We ran HSE06 on the AlH6LiRb2(110) surface (Fm-3m, no. 225) (film thickness 8.4 Å) and found that its height difference between the highest and lowest nuclei in the film is 8.023 Å and its minimum distance between any two atoms is 1.666 Å.
When the Al2B2Co3(100) surface (Cmmm, no. 65) (film thickness 7.3 Å) is calculated with PBEsol (remark: doubtful: the cell's symmetry or starting geometry may have kept it from a lower structure), the height difference between the highest and lowest nuclei in the film is 5.928 Å.